We ran transition-state theory on rev-vdW-DF2//r2SCAN+rVV10 on RuO4 adsorbed on a full inhibitor layer of pivalic acid (bound by tBuCOOH → C5H9O2* + ½ H2; 3.8 per nm²) on clean (0001) facet of Ru (1.57 nm² surface unit cell) (remark: not checked against measurements; its electronic state is in doubt; the inhibitors move aside, over an unknown barrier; with estimated vibrations) and found that its E_a(molecular desorption, 250 °C) in the Arrhenius rate law is 4.00 eV, its log10 of the rate coefficient for molecular desorption in s⁻¹ at 150 °C is -30.0, its log10 of the rate coefficient for molecular desorption in s⁻¹ at 250 °C is -20.8 and its log10 of the rate coefficient for molecular desorption in s⁻¹ at 350 °C is -14.7.
When MoCl5 adsorbed on a full inhibitor layer of diethyl sulfide (bound by Et2S → C2H5S* + C2H5*; 2.7 per nm²), less one molecule per cell, on clean (110) facet of W (1.48 nm² surface unit cell) is calculated with transition-state theory on rev-vdW-DF2//r2SCAN+rVV10 (remark: not checked against measurements; the inhibitors move aside, over an unknown barrier; with estimated vibrations), the E_a(molecular desorption, 400 °C) in the Arrhenius rate law is 5.47 eV, the log10 of the rate coefficient for molecular desorption in s⁻¹ at 250 °C is -35.1, the log10 of the rate coefficient for molecular desorption in s⁻¹ at 400 °C is -23.3 and the log10 of the rate coefficient for molecular desorption in s⁻¹ at 550 °C is -15.8.
We ran transition-state theory on rev-vdW-DF2//r2SCAN+rVV10 on HfCl4 adsorbed on a full inhibitor layer of acetic acid (bound by AcOH + OH* → C2H3O2* + H2O; 3.8 per nm²), less one molecule per cell, on disordered RuO2 adlayer on Ru(0001) with surface OH coverage of 3.8 per nm² (model of native RuOx on Ru) (1.57 nm² surface unit cell) (remark: not checked against measurements; a better pose may have been missed; its electronic state is in doubt; one patch of a glass that a learned potential made; the reference layer relaxed to a lower form; with estimated vibrations) and found that its E_a(molecular desorption, 250 °C) in the Arrhenius rate law is 1.35 eV, its log10 of the rate coefficient for molecular desorption in s⁻¹ at 150 °C is 2.6, its log10 of the rate coefficient for molecular desorption in s⁻¹ at 250 °C is 5.7 and its log10 of the rate coefficient for molecular desorption in s⁻¹ at 350 °C is 7.8.
When butylphosphonic acid adsorbed on OH-terminated a-MoO3 (4.1 OH/nm²) as a model for molybdenum native oxide (1.46 nm² surface unit cell) is calculated with transition-state theory on r2SCAN+rVV10 (remark: not checked against measurements; one patch of a glass that a learned potential made), the E_a(molecular desorption, 250 °C) in the Arrhenius rate law is 1.74 eV, the log10 of the pre-exponential for desorption of the adsorbed molecule without reaction, in s⁻¹, at 250 °C is 20.1, the log10 of the rate coefficient for molecular desorption in s⁻¹ at 150 °C is -0.6, the log10 of the rate coefficient for molecular desorption in s⁻¹ at 250 °C is 3.4, the log10 of the rate coefficient for molecular desorption in s⁻¹ at 350 °C is 6.0 and the log10 of the rate coefficient for molecular desorption in s⁻¹ at 450 °C is 8.0.